Simulation summary

Crystal, Space group, System, Functional, Remark, Result
o-HfO2, Pca21, "C_O defect, energetically preferred configuration in each charge state", HSE06 hybrid DFT, the supercell may bias an open shell's anisotropy; not checked against measurements, thermodynamic transition level ε(+1/-1) relative to the valence band maximum at a hydrostatic volumetric strain of -1.5% 3.088 eV; ε(+1/-1) − E_VBM under [100] uniaxial stress at -1% strain 3.026 eV; ε(+1/-1) − E_VBM under [100] uniaxial stress at +1% strain 3.122 eV
4H-SiC, P63mc, "B on Si's site next to F on C's site, in its lowest form at each charge", HSE06 hybrid DFT, its two charges lie on unlike sites or axes; not checked against measurements, "thermodynamic transition level ε(+2/0) relative to the valence band maximum at a hydrostatic volumetric strain of -1.5% 1.768 eV; thermodynamic transition level ε(+2/0) relative to the valence band maximum at a hydrostatic volumetric strain of +1.5% 1.748 eV; (+2/0) charge transition level above the VBM at -2% biaxial strain in the (001) plane 1.570 eV; Fermi level above E_V at which the stable charge state changes between +2 and 0, for the lowest-energy defect orientation at -1% strain under uniaxial stress along [100] 1.627 eV; Fermi level above E_V at which the stable charge state changes between +2 and 0, for the lowest-energy defect orientation at +1% strain under uniaxial stress along [100] 1.717 eV"